DFT results

[r2SCAN] interstitial Sr in amorphous Ta2O5, q = +2, cell-to-cell mean (remark: a learned potential made the glass): Bader charge of Sr (at the transition state of migration) = 1.63 e, net spin moment (at the transition state of migration) = 0.0 μB, distance from Sr to its nearest atom (at the transition state of migration) = 2.33 Å, strain energy of the glass (at the transition state of migration) = 2.91 eV